Simulation summary

Task: estimate the PBEsol result for a (110)-oriented surface of zinc-blende Si₀.₅Ge₀.₅ (3.9 Å film, hydrogen-capped).
Answer: CBM depth below vacuum 2.87 eV

Task: estimate the RPBE result for the neutral point defect V_{Ir} in IrSrO₃ (Cmcm, orthorhombic) (30-atom cell, from the pure elements) (remark: doubtful: it includes the strain energy of another functional's geometry).
Answer: formation energy 1.90 eV

Task: estimate the PBEsol result for a (001)-oriented surface of AlCo (C2/m, monoclinic) (3.9 Å film) (remark: doubtful).
Answer: largest local spin magnetic moment μ_spin 0.468 μ_B

Q: What does PBE give for a (010)-oriented surface of AlTi (C2/m, monoclinic) (7.3 Å film) (remark: doubtful: it includes the strain energy of another functional's geometry)?
A: The E_surf is 1.96 J/m2.